Computed values

V (Im-3m), Cl–vacancy complex | r²SCAN (remark: not checked against measurements; run without spin, though r2SCAN would give the crystal moments) | common logarithm of the vacancy content per matrix atom that puts half of the Cl in Cl–vacancy complexes at 100 °C -33.8 | common logarithm of the vacancy content per matrix atom that puts half of the Cl in Cl–vacancy complexes at 400 °C -19.4 | common logarithm of the vacancy content per matrix atom that puts half of the Cl in Cl–vacancy complexes at 800 °C -12.7